Computed values

We ran BEEF-vdW + harmonic transition-state theory on rescaled rev-vdW-DF2 geometries and vibrations on inward diffusion of H at the ferromagnetic Ni(111) surface (2.1 H atoms/nm², from its most stable site up to 2.15 Å deep to that 2.15 to 4.3 Å deep, no tunneling) and found that its log₁₀ rate constant (s⁻¹) at 200 °C is 7.4, its log₁₀ rate constant (s⁻¹) at 300 °C is 8.4 and its log₁₀ rate constant (s⁻¹) at 400 °C is 9.1.
When Cp adsorbed on Al-terminated θ-CuAl2(001) is calculated with rev-vdW-DF2, the minimum bond length from adsorbed-species carbon to surface aluminum is 2.25 angstrom and the longest C–C bond in the adsorbed species is 1.45 angstrom.